HNiOCl (P63mc), (11-20) surface, 5.0 Å film; HSE06 hybrid DFT; calculated band-gap energy 3.74 eV
Ga6RhSr2, (10-10)-oriented film, film thickness ~10 Å, plane indexed on the ordered lattice, Al replacing the outermost Ga atoms; DFT (PBEsol); calculated band-gap energy 0.00 eV
BeSrAsH(11-20) surface (P3m1), 5.9 Å thick layer; HSE06 hybrid DFT; calculated band-gap energy 1.72 eV
Ca5Ga (P4/mmm), (101) surface, 10.9 Å film; optB88-vdW; calculated band-gap energy 0.00 eV
NiRhInCo5 (Pm); HSE06 hybrid DFT; calculated band-gap energy 0.00 eV
Sc2SiSe (R-3m), (11-20) surface, 3.8 Å film; HSE06 hybrid DFT; calculated band-gap energy 0.99 eV
Sr2LaRh (R3m), (11-20) surface, 4.1 Å film; HSE03; calculated band-gap energy 0.00 eV
MgCd2Hg2S5 (I-4m2), (100) surface, 4.1 Å film; HISS+SOC; calculated band-gap energy 3.11 eV
URuGa (P-62m), (10-10) surface, 17.4 Å film; DFT-LDA; calculated band-gap energy 0.00 eV [observed: bulk URuGa (ZrNiAl type, P-62m): band gap 0 eV (a metal, no gap)]
WNb8(110) surface (I4/mmm), 20.8 Å thick layer; HSE06 hybrid DFT; calculated band-gap energy 0.00 eV
RbNaCdO2 (C2/c), (001) surface, 7.2 Å film; HSE06 hybrid DFT; calculated band-gap energy 2.54 eV
HgSb2Se2Cl2 (C2/m); HSE06 hybrid DFT; calculated band-gap energy 1.55 eV
NbO2I (Pnma); TASK; calculated band-gap energy 1.38 eV
YbCs2Br3Cl (Immm); HSE06 hybrid DFT (remark: 4f levels left out); calculated band-gap energy 5.68 eV
Nb3WMo6 (P21/m), (010) surface, 8.9 Å film; HSE12s; calculated band-gap energy 0.00 eV
ordered TiSbTe0.5Se0.5 (Imm2); WC; calculated band-gap energy 0.00 eV
TaSiGe (Fmm2); DFT-LDA; calculated band-gap energy 0.00 eV [observed: TaSiGe (phase not stated): band gap 0 eV (metallic, no gap)]
VTiC(100) surface (I-4m2), 8.2 Å thick layer; HSE06 hybrid DFT; calculated band-gap energy 0.00 eV
ordered Cd0.25Hg0.75S (Pm-3m); DFT (PBEsol); calculated band-gap energy 0.00 eV
chalcopyrite ZnSiN2; mTASK; calculated band-gap energy 4.45 eV
ordered ZrIn0.5Al0.5 (P4/mmm); HSE06 hybrid DFT; calculated band-gap energy 0.00 eV
GaInNSb(100) surface (Pmn2_1), 11.5 Å thick layer; HISS; calculated band-gap energy 1.01 eV
Al2La3Mg (P-3m1); HSE06 hybrid DFT; calculated band-gap energy 0.00 eV
Al4PAsSb2 (Cm); HSE06 hybrid DFT; calculated band-gap energy 1.50 eV